compound & symmetry & case & functional & remark & result \\
\hline
ScTi₅ & P6̄2m & with the lattice vectors of ScZr₅ & WC & - & density of electronic states g(E) within roughly 0.2 eV on either side of the Fermi level 1.761 states/eV per atom \\
Ti₃C₂Ga MAX phase & - & - & r2SCAN meta-GGA & - & crystal density 5.263 g/cm³; mean distance to the closest neighbouring atom 2.221 Å; a-axis lattice constant 3.078 Å; lattice parameter c 18.25 Å; mean distance d_avg of the 12 nearest atoms from the Ga site 2.953 Å \\
BaGa3In & I4mm & - & WC & - & density of electronic states g(E) within roughly 0.2 eV on either side of the Fermi level 0.329 states/eV per atom \\
In₂PdNi & P4/mmm & - & r2SCAN meta-GGA & - & minimum optical phonon frequency ω_min at the Γ point (imaginary modes negative) 51.39 cm⁻¹ \\
BaAlAuGa₂ & Imm2 & - & vdW-DF2 & - & atomic volume 26 Å³/atom \\
ZnHfS₃ & R3̄c & - & DFT-LDA & - & bulk elastic modulus 108 GPa \\
Li₃YSc₂S₃Te₃ & P31m & (101̄0) biaxial strain, ε_∥ = +1.6%, ε_⊥ = 0 & HSE06 hybrid DFT & - & minimum optical phonon frequency ω_min at the Γ point (imaginary modes negative) 68.91 cm⁻¹ \\
Rb₂V₂Br₅Cl & Amm2 & - & r2SCAN+rVV10 & not the ground state & heat of formation -1.8 eV atom⁻¹ \\
CuAuSn & I4/mmm & - & DFT-LDA & - & heat of formation -0.1 eV atom⁻¹ \\
titanium nickelide & Pmma & with the lattice vectors of TiPd & HISS & without LO-TO splitting & maximum zone-center phonon frequency (no LO-TO splitting) 184 cm⁻¹ \\
SrCaSn₂O₆ & Pmc2₁ & - & r2SCAN meta-GGA & - & minimum optical phonon frequency ω_min at the Γ point (imaginary modes negative) 103.7 cm⁻¹; average electronic part of the relative permittivity 3.971; zero-frequency electronic refractive index (directional average) 1.993 \\
Ta₈Ag & I4/mmm & - & EAM (force field) & - & minimum optical phonon frequency ω_min at the Γ point (imaginary modes negative) 64.96 cm⁻¹ \\
SrAu₂AgAl₂ & P3̄m1 & - & SevenNet-l3i5 (machine-learned potential) & - & heat of formation -0.5 eV atom⁻¹ \\
MgB₂Se₂S₂ & Cm & - & PET-OMat-S+D3(BJ) (machine-learned potential) & - & heat of formation -0.5 eV atom⁻¹ \\
HfZrTiTeS5 & P1 & - & HSE06+D3(BJ) & - & calculated band gap 0.7 eV \\
NaMgBi & R-3m & - & PET-MAD-S 1.6 (machine-learned potential) & without LO-TO splitting & maximum zone-center phonon frequency (no LO-TO splitting) 244 cm⁻¹ \\